Al2Te2Se (Cc)
functional: r²SCAN+rVV10
volume: 29.9 Å³/atom